Computed values

amorphous HfO2 surface bearing 6.7 OH groups per nm², tetrakis(dimethylamido)hafnium adsorbed on a full inhibitor layer of p-toluidine (bound by toluidine + OH* → C7H8N* + H2O; 4.2 per nm²), less one molecule per cell,, surface cell area 1.19 nm² / transition-state theory on rev-vdW-DF2//r²SCAN+rVV10 (remark: not checked against measurements; one patch of a glass that a learned potential made; with estimated vibrations) / log10 k_des (k_des in s⁻¹) for desorption of the intact molecule at 150 °C 11.7
bare TiN(100) slab, bis(ethylcyclopentadienyl)ruthenium adsorbed on a full inhibitor layer of 1-octanethiol (bound by OctSH → C8H17S* + ½ H2; 5.6 per nm²), surface cell area 1.78 nm² / transition-state theory on optB88-vdW//r²SCAN+rVV10 (remark: not checked against measurements; its electronic state is in doubt; with estimated vibrations) / log10 k_des (k_des in s⁻¹) for desorption of the intact molecule at 150 °C 11.7 / log10 k_des (k_des in s⁻¹) for desorption of the intact molecule at 250 °C 13.0
amorphous SiO2 surface bearing 4.1 OH groups per nm², SiH2I2 adsorbed on a full inhibitor layer of (dimethylamino)trimethylsilane (bound by SiMe3(NMe2) + H* → SiC3H9* + C2H7N; 2.8 per nm²), less one molecule per cell,, surface cell area 1.45 nm² / transition-state theory on optB88-vdW//r²SCAN+rVV10 (remark: not checked against measurements; one patch of a glass that a learned potential made; the slab has a lower form; with estimated vibrations) / log10 k_des (k_des in s⁻¹) for desorption of the intact molecule at 250 °C 11.7 / log10 k_des (k_des in s⁻¹) for desorption of the intact molecule at 400 °C 12.9
β-Si3N4(0001) with 6.0 OH and 6.0 NH per nm², carrying the product of Mo(cht)(CO)3 → Mo(cht)(CO)2* + CO, H2 adsorbed, surface cell area 1.50 nm² / transition-state theory on ωB97M-V//r²SCAN+rVV10 (remark: not checked against measurements; the precursor's own reaction is doubtful; the slab has a lower form) / log10 k_des (k_des in s⁻¹) for desorption of the intact molecule at 150 °C 12.7 / log10 k_des (k_des in s⁻¹) for desorption of the intact molecule at 250 °C 12.7 / log10 k_des (k_des in s⁻¹) for desorption of the intact molecule at 350 °C 12.7 / log10 k_des (k_des in s⁻¹) for desorption of the intact molecule at 450 °C 12.7
bare (100) face of copper, tetrakis(dimethylamido)hafnium adsorbed on a full inhibitor layer of butanethiol (bound by BuSH → C4H9S* + ½ H2; 5.9 per nm²), less one molecule per cell,, surface cell area 1.01 nm² / transition-state theory on optB88-vdW//r²SCAN+rVV10 (remark: not checked against measurements; the reference layer relaxed to a lower form; with estimated vibrations) / log10 k_des (k_des in s⁻¹) for desorption of the intact molecule at 150 °C 9.2 / log10 k_des (k_des in s⁻¹) for desorption of the intact molecule at 250 °C 11.1 / log10 k_des (k_des in s⁻¹) for desorption of the intact molecule at 350 °C 12.4
(0001) face of ruthenium with atomic oxygen adsorbed in one of every four hcp hollows (2×2 periodicity), bis(ethylcyclopentadienyl)ruthenium adsorbed on a full inhibitor layer of aniline (bound by aniline → C6H6N* + ½ H2; 4.0 per nm²), less one molecule per cell,, surface cell area 1.76 nm² / transition-state theory on rev-vdW-DF2//r²SCAN+rVV10 (remark: not checked against measurements; with estimated vibrations) / log10 k_des (k_des in s⁻¹) for desorption of the intact molecule at 150 °C 11.8
bare (110) face of tungsten, bis(ethylbenzene)molybdenum adsorbed on a full inhibitor layer of butanethiol (bound by BuSH → C4H9S* + ½ H2; 6.1 per nm²), less one molecule per cell,, surface cell area 1.48 nm² / transition-state theory on optB88-vdW//r²SCAN+rVV10 (remark: not checked against measurements; a structure isn't fully relaxed; the reference layer relaxed to a lower form; with estimated vibrations) / log10 k_des (k_des in s⁻¹) for desorption of the intact molecule at 150 °C 10.1 / log10 k_des (k_des in s⁻¹) for desorption of the intact molecule at 250 °C 11.7 / log10 k_des (k_des in s⁻¹) for desorption of the intact molecule at 350 °C 12.8